Computed values

compound	space group	case	theory	remark	γ_surf [J m-2]
V-Cu compound V3Cu2	I4/mmm, No. 139	(001) surface plane, 6.9 Å thin film	GAM	doubtful: it includes the strain energy of another functional's geometry	1.99
Ca2Pd2Au3	C2/m	(100) surface, 13.4 Å film	HSE06	doubtful: it includes the strain energy of another functional's geometry	0.84